First-principles data

trigonal Sn2AgPd2Au in P-3m1, no. 164 was studied in DFT (PBEsol), where its basal-plane ρλ equals 12.21 10⁻¹⁶ Ω m², its ρ_0λ along c equals 21.10 10⁻¹⁶ Ω m², its ν_H equals 0.410, its longitudinal wave velocity of the polycrystalline aggregate equals 3.738 km s⁻¹, its transverse acoustic velocity v_T in polycrystalline form equals 1.457 km s⁻¹ and its elastic-constant Debye temperature T_D equals 189.1 K.